C17H13N3O6 (space group P-1) by r²SCAN+rVV10 → mean Bader charge on carbon atoms 0.04 e, mean Bader charge on hydrogen atoms 0.08 e, mean Bader charge on oxygen atoms -0.48 e, mean Bader charge on nitrogen atoms 0.39 e
BaSr3Zr4Se12 (space group Pm) by r²SCAN+rVV10 → mean Bader charge on barium atoms 1.44 e, mean Bader charge on strontium atoms 1.53 e, mean Bader charge on zirconium atoms 2.05 e, mean Bader charge on selenium atoms -1.19 e
KNaCe2Br8 (space group P2/m) by r²SCAN+U → mean Bader charge on potassium atoms 0.85 e, mean Bader charge on sodium atoms 0.89 e, mean Bader charge on cerium atoms 2.01 e, mean Bader charge on bromine atoms -0.72 e
Zr3Cu4 (space group I4/mmm) by r2SCAN meta-GGA → mean Bader charge on zirconium atoms 1.05 e, mean Bader charge on copper atoms -0.72 e
Sc2NbRu5B2 (space group P4/mbm) by r2SCAN meta-GGA → mean Bader charge on scandium atoms 1.60 e, mean Bader charge on niobium atoms 1.12 e, mean Bader charge on ruthenium atoms -0.74 e, mean Bader charge on boron atoms -0.32 e
VMo4 (space group R-3m) by r2SCAN meta-GGA → mean Bader charge on vanadium atoms 0.75 e, mean Bader charge on molybdenum atoms -0.19 e
C28H36N2 (space group P-1) by r²SCAN+rVV10 → mean Bader charge on carbon atoms 0.06 e, mean Bader charge on hydrogen atoms 0.03 e, mean Bader charge on nitrogen atoms -1.34 e
C7H4FO5PZn2 (space group P21/c) by r²SCAN+rVV10 → mean Bader charge on zinc atoms 1.44 e, mean Bader charge on hydrogen atoms 0.08 e, mean Bader charge on carbon atoms 0.13 e, mean Bader charge on phosphorus atoms 3.69 e, mean Bader charge on oxygen atoms -1.40 e, mean Bader charge on fluorine atoms -0.78 e
Pt6TlSn (space group P4/mmm) by r2SCAN meta-GGA → mean Bader charge on platinum atoms -0.33 e, mean Bader charge on thallium atoms 0.69 e, mean Bader charge on tin atoms 1.28 e
GeSe (space group Imm2) by r²SCAN+rVV10 → mean Bader charge on germanium atoms 0.70 e, mean Bader charge on selenium atoms -0.70 e
CaZnF4 (space group I41/amd) by r2SCAN meta-GGA → mean Bader charge on calcium atoms 1.71 e, mean Bader charge on zinc atoms 1.47 e, mean Bader charge on fluorine atoms -0.80 e
Cu5MoCl12 (space group C2/m) by r²SCAN+U+rVV10 → mean Bader charge on copper atoms 0.94 e, mean Bader charge on molybdenum atoms 1.75 e, mean Bader charge on chlorine atoms -0.54 e